According to r²SCAN+rVV10 on rev-vdW-DF2 geometries, an ordered monolayer of the sulfonic acid C18H38O3S (R-SO3H → RSO3* + H*, R = octadecyl, H* on a surface anion) on bare AlN(10-10) (2.59 molecules per nm², 2 per cell) (remark: not checked against measurements) has a reaction energy per molecule (from the uncoated surface and the gas, negative if favourable) of -6.58 eV.
At the DD-PBE0 on HSE06 geometries level, a manganese substitutional on gallium in zincblende gallium monoarsenide (charge 0, spin 2, about C3v symmetry, nucleus: As with 4 Ga at 2.44 to 2.45 Å, 6.21 Å from the atom with the most spin, mean of 6 alike) shows a quadrupole coupling eQVzz/h of ⁷⁵As of -5.55 MHz and a net spin on the atom (in its Voronoi cell) of 0.005 electrons.
At the ωB97M-V/C-PCM//B3LYP-D4 level, the aqueous cleavage of the Si-N bond of SiF3-NHSiH3 (a cluster model of silicon nitride) by OH⁻ (6 further explicit waters, etchant at 1 mol/L, associative path) (remark: this method missed its lab check; the change with temperature is unreliable; ωB97M-V's Si-N barriers are far below those from measured etch rates) shows a log10 of the Eyring rate per bond in s⁻¹ (80 °C, 1 mol/L of etchant) of 3.6.
At the rev-vdW-DF2 level, the band of the symmetric N-C stretch of CH3 bonded to N (4 modes per cell) at the reacting site after the step Hf(NMe2)4 → Hf(NMe2)3* + NMe2* on bare Ir(111) (1.0 nm² cell) (remark: such values missed their lab check in r2SCAN+rVV10; the product may have lower forms) shows a harmonic wavenumber (intensity-weighted mean) of 935 cm-1.
At the rev-vdW-DF2 level, the splitting of surface-bound SiH₂Cl₂ into adsorbed SiHCl₂ and one hydrogen adatom on the silicon-terminated (101̄2) face of NbSi₂ precovered with 9.1 chlorine atoms per square nanometer (lateral cell area: 1.53 nm²) (remark: this method missed its lab check on clean surfaces' barriers; the surface itself rearranges; the layer rearranges into a higher form than its reference, and a lower one may exist; the layer rearranges into a lower form than its reference; the layer has a lower arrangement that the search missed; counts from the reactant's rearranged layer; the top may be too high, as its layer is in a higher form than the reactant's; the search may have missed a lower arrangement of the layer; may include a further rebuilding of the surface; the barrier may be far too high, as the top wasn't joined to the reactant; no saddle, as the path falls straight to the products) shows an energy of the proposed path's top above the separately adsorbed products of 1.26 eV.
According to r2SCAN, MgZnO₂ (Pmc21) with Sb replacing 6.25% of the Mg atoms, i.e. 1.3×10²¹ Sb atoms per cm³ (chemically ordered alloy, neutral supercell dopants, host r2SCAN lattice constants, m site symmetry, SOC neglected) (remark: the same calculation in HSE06 missed its lab check; another form is close in energy, and other methods may prefer it) has an optical effective mass along a (undoped host with as many electrons in rigid bands) of 0.496 m_e, an optical effective mass along b (undoped host with as many electrons in rigid bands) of 0.516 m_e and an optical effective mass along c (undoped host with as many electrons in rigid bands) of 0.505 m_e.
At the LAK on r²SCAN geometries level, an H atom (of a hydroxyl; nearest O at 1.026 and 1.50 Å; its O has Zn at 1.96 Å (which has 3 O), Zn at 2.02 Å (4 O), Zn at 2.04 Å (4 O)) at an O vacancy holding two H (charge +2; as one H on metal and a hydroxyl; the missing O was bonded to 4 Zn; nearest metals Zn at 1.7 Å, Zn at 2.0 Å, Zn at 2.2 Å, Zn at 2.6 Å and In at 3.1 Å) in a-In-Zn-O (cation ratio In:Zn = 1:5) (remark: such values missed their lab check, which had only other elements; a learned potential made the glass; includes a lasting rearrangement of the glass) shows a quadrupole coupling C_Q of ²H of 0.134 MHz and a field-gradient asymmetry η of 0.10.
According to HSE06 on r²SCAN geometries, an O atom (bonded to 1 In and 2 Ga; 3.85 Å from the defect) at an O vacancy holding one H (charge -1; as H on metal; the missing O was bonded to 4 In; nearest metals In at 2.1 Å, In at 2.2 Å, In at 2.3 Å, In at 2.4 Å and Ga at 2.7 Å) in amorphous In-Ga oxide (In:Ga = 2:1) (remark: such values missed their lab check; a learned potential made the glass; it may ionize in a larger cell; metals trap two of the electrons, and in HSE06 such forms are almost never as stable as charge +1) has a quadrupole coupling C_Q of ¹⁷O of 4.80 MHz.
At the r²SCAN+rVV10 level, originally bare GaN(101̄0) in which 3.0 N per nm² were replaced by 3 Br apiece (A = 0.99 nm² per surface cell) (remark: a rebuilt layer, which a real surface needn't reach) shows a highest occupied level of the slab's upper half (relative to vacuum) of -6.29 eV and a lowest unoccupied level of the slab's upper half (relative to vacuum) of -3.87 eV.
At the RPBE ΔSCF on r²SCAN+rVV10 geometries level, an O atom (in C3NiO3; bonded to C; O-C 1.16 Å; one of 2 alike) of the adsorbed product of the step Ni(CO)4 → Ni(CO)3* + CO* on pristine platinum (111) substrate (0.94 nm⁻² coverage) (remark: not checked against measurements; the program warned about the relaxation's electronic state; the product may have lower forms) shows a core-level O 1s binding-energy shift (relative to O bonded to C in gaseous Ni(CO)4, after adding the adsorbate-free surface's work function) of -3.15 eV.
According to LAK on r²SCAN geometries, an O atom (bonded to 1 In and 3 Zn; 3.44 Å from the defect) at an O vacancy holding two H (charge +2; as one H on metal and a hydroxyl; the missing O was bonded to 1 In and 3 Zn; nearest metals In at 1.9 Å, Zn at 2.2 Å, Zn at 2.2 Å, Zn at 2.3 Å and In at 3.3 Å) in a-In-Zn-O (cation ratio In:Zn = 1:3) (remark: such values missed their lab check; a learned potential made the glass) has a quadrupole coupling C_Q of ¹⁷O of -2.70 MHz.
According to HISS, an oxygen vacancy defect complexed with a carbon substitutional on aluminum in α-aluminum(III) oxide (total magnetization (μB): 2 for q = -1, 1 for q = -2) (remark: the same atoms are lower as another defect; it has rearranged away from the named sites; such values missed their lab check) has a relaxation energy (charge -1, from the geometry of charge -2) of 1.89 eV, a Huang Rhys factor (charge -1, from the geometry of charge -2) of 24, an effective phonon energy (charge -1, along the -1/-2 configuration coordinate) of 74 meV, a relaxation energy (charge -2, from the geometry of charge -1) of 1.91 eV, a Huang Rhys factor (charge -2, from the geometry of charge -1) of 25 and an effective phonon energy (charge -2, along the -1/-2 configuration coordinate) of 72 meV.
At the PBE0-D3(BJ) on r²SCAN+rVV10 geometries level, one Ar atom in amorphous TiSi2O6 (at one cell's bottleneck, in a ring of 2 Ti, 4 Si and 6 O atoms, centred 1.86 Å from the nearest atom of the undisturbed glass, closest contact Ar to O 2.66 Å) (remark: not checked against measurements; a learned potential made the glass) shows a barrier to permeation (highest point of the easiest path through the glass, relative to the free gas) of 1.43 eV and a barrier to diffusion (highest point of the easiest path through the glass, relative to the lowest site) of 1.67 eV.
At the DD-PBE0 on HSE06 geometries level, a tin substitutional on lanthanum in hexagonal lanthanum sesquioxide [P3̄m1] (charge 0, spin 1/2, about C3v symmetry, nucleus: O with 4 La at 2.36 to 2.47 Å, 3.95 Å from the atom with the most spin) (remark: this charge is never the stable one) shows an isotropic ¹⁷O hyperfine coupling a of -2.95 MHz, an axial ¹⁷O hyperfine coupling b (A∥ = a + 2b) of -1.70 MHz, a quadrupole coupling eQVzz/h of ¹⁷O of -0.45 MHz and a net spin on the atom (in its Voronoi cell) of 0.021 electrons.
At the r2SCAN level, aluminum on the gallium site with added hydrogen near the interface of a-Al₂O₃ on a-InGaZnO₄ (2.6 Å deep in a-InGaZnO₄, measured from interface 2) (remark: one site in one model; this method missed its lab check) shows a O-H bond length (charge state +1) of 0.969 Å, a harmonic O-H stretch wavenumber (charge state +1) of 3688 cm-1, an anharmonic O-H stretch wavenumber (charge state +1) of 3504 cm-1, a harmonic O-D stretch wavenumber (charge state +1) of 2685 cm-1 and an anharmonic O-D stretch wavenumber (charge state +1) of 2587 cm-1.
At the r²SCAN with HSE06 band edges level, Ti on Al's site in luzonite Ga3AlAs4 [P-43m] (an ordered alloy, in the growth that favours it most, with chemical potentials relative to the elements of -2.13 eV for Ti and -1.25 eV for Al) (remark: not checked against measurements) shows a formation energy with Fermi level at valence band top (charge +1) of 1.01 eV, a formation energy with Fermi level at valence band top (charge 0) of 1.71 eV, a formation energy with Fermi level at valence band top (charge -1) of 3.01 eV and a formation energy with Fermi level in mid gap of 1.71 eV.